Calculations on KNiMoO4F [C2/c, no. 15] with DFT (r2SCAN) yield an energy of formation of -2.1 eV per atom.
With r²SCAN+rVV10, we obtain for B2TeS2 [P21/m, no. 11] an energy of formation of -0.4 eV per atom.
With hybrid DFT (HSE06), we obtain for Ru2Ge3 [Pbcn, no. 60] an energy of formation of -0.5 eV per atom.
With r²SCAN+rVV10, we obtain for tetragonal CoSe [P4/nmm] an energy of formation of -0.2 eV per atom. In experiments on CoSe (P63/mmc), the formation enthalpy is -14.6 kcal/mol (298 K).
Calculations on Co2GaGe [Fm-3m] with DFT (r2SCAN) yield an energy of formation of -0.1 eV per atom.
With DFT (r2SCAN), we obtain for Li2MgNiO4 [I4/mmm, no. 139] an energy of formation of -1.8 eV per atom.
With r²SCAN+U, we obtain for Ti2RuO5 [Cc, no. 9] an energy of formation of -2.6 eV per atom.
Calculations on SrYO2 [P21/m, no. 11] with DFT (r2SCAN) yield an energy of formation of -3.1 eV per atom.
Calculations on AcAgOSe [P4/nmm] with DFT (r2SCAN) yield an energy of formation of -2.2 eV per atom.
Calculations on GaSnSbSe5 [P63mc, no. 186] with r²SCAN+rVV10 yield an energy of formation of -0.4 eV per atom.
With DFT (r2SCAN), we obtain for Sr3MnGe4As2 [P-3m1] an energy of formation of -0.7 eV per atom.
Calculations on CaTa2S6 [P21/c, no. 14] (spin polarisation off) with DFT (r2SCAN) yield an energy of formation of -1.4 eV per atom.
Calculations on CoScZrO5 [P-1, no. 2] with r²SCAN+U yield an energy of formation of -3.0 eV per atom.
With DFT (r2SCAN), we obtain for CaBi2SiO6 [P21, no. 4] an energy of formation of -2.3 eV per atom.
Calculations on MnZr3N5 [Cm, no. 8] with DFT (r2SCAN) yield an energy of formation of -1.5 eV per atom.
Calculations on MoMn3As3 [C2/m] with r²SCAN+rVV10 yield an energy of formation of -0.4 eV per atom.